{"compound": "BN", "space_group": "F-43m", "system": "O on N's site next to S on N's site, charge 0, atom: O with 3 B at 1.46 to 1.58 Å, part of the defect", "method": "r2SCAN ΔSCF", "remark": "such values missed their lab check", "O 1s binding energy minus that of oxygen substituting for nitrogen in charge state +1 [eV]": -2.42, "initial-state contribution to the O 1s core-level shift relative to substitutional O on the N site in charge state +1 [eV]": -2.78, "final-state component of the O 1s CLS (vs. O_N with q = +1) [eV]": 0.36}
{"compound": "a-HfO2/a-InGa3Zn2O8 stack", "system": "O atom (bonded to 3 Hf at 2.05 to 2.12 Å; 5.5 Å into the amorphous HfO2 from the interface) in a stack", "method": "HSE06 ΔSCF", "remark": "atoms' shifts narrowly missed their lab check; one small model of the interface", "O 1s binding energy shift relative to the average inside the amorphous HfO2 [eV]": -0.11}
{"compound": "In-Ga-Zn oxide (amorphous, 2:1:3 metal atomic ratio)", "system": "O atom (neighbours In at 2.05 Å (which has 5 O), In at 2.09 Å (6 O), In at 2.11 Å (6 O); 2.95 Å from the defect) at interstitial H (charge -1; as H on metal; nearest metals Zn at 1.7 Å, In at 1.9 Å, Zn at 2.9 Å, Zn at 3.4 Å and Ga at 3.5 Å)", "method": "LAK ΔSCF on r2SCAN geometries", "remark": "not checked against measurements; a learned potential made the glass; usually not the lowest form at this charge; includes a lasting rearrangement of the glass; without the cell's charged background, about 0.2 eV higher per unit of positive charge", "EB(O 1s) − ⟨EB(O 1s, defect-free film)⟩ [eV]": -0.79}
{"compound": "amorphous Al2O3 sandwiched between TaN(001) electrodes with 4.8 additional O atoms/nm²", "system": "O atom (bonded to 3 Al at 1.80 to 1.82 Å; 5.2 Å from the defect's centre; 3.8 Å into the amorphous Al2O3 from the electrode's outer plane) at an O vacancy (2.0 Å into the amorphous Al2O3 from the electrode's outer plane) in a stack", "method": "LAK ΔSCF on r2SCAN geometries", "remark": "atoms' shifts narrowly missed their lab check; one small model of the interface; the stack has a lower, rebuilt form; includes a wider rearrangement of the stack; the shift's zero is unsure by a few tenths of an eV", "O 1s XPS chemical shift from the mean binding energy 3–5.5 Å from the metal electrode in defect-free amorphous Al2O3 [eV]": 0.43}